Computed values

* (100) Mn5Ga6 surface [#12]: DFT (r2SCAN) E_vac − EF 4.53 eV
* Cr8O21 [P-1]: DFT (r2SCAN) formation energy from the elements -1.82 eV per atom [observed: formation enthalpy -4677.7 kJ/mol (298 K)]
* AlSiTe3 [#162]: vdW-DF-cx formation energy from the elements -0.25 eV per atom
* NaInTe2 [#72]: hybrid DFT (HSE06) magnetic moment per atom 0.00 μB/atom
* chalcopyrite CuAlSe2 [I-42d]: r²SCAN+rVV10 magnetic moment per atom 0.00 μB/atom
* K2Sb4S7 [C2/c], (112) surface: r²SCAN+rVV10 specific surface energy 0.35 J/m^2
* La4IrSe3 [#65]: optB86b-vdW volume 27.9 Å³ per atom
* Zn3Al24O40 [#8]: DFT (r2SCAN) (remark: the magnetic order is undecided) maximum local moment m_max 0.61 μ_B, spontaneous magnetization 0.04 T, magnitude of the spin polarisation of the Fermi-level density of states 66 %, energy by which FM order is favored over the best competing order 0.0 meV per magnetic atom
* Fe5Al4Si [#123]: r²SCAN, with independent particles 365 nm k value of the film 2.32, 365 nm refractive index (RI) of the film 2.54
* Al2SnO4 [#40]: DFT (r2SCAN) mass per unit volume 3.99 g cm⁻³, ΔE vs. competing phases 82 meV atom⁻¹, cohesive energy of the solid 5.80 eV per atom
* ZrNb3N4 [#221]: DFT (r2SCAN) mean interband contribution to Im ε between 800 and 2500 nm 18.0, average C_abs/V of a small sphere in water (λ = 700–1350 nm) 0.74 μm² per μm³, average C_abs/V of a small sphere in water (λ = 400–700 nm) 30.5 μm² per μm³
* (0001) CaGdO2 surface [#166]: DFT (r2SCAN) specific surface energy 1.10 J/m^2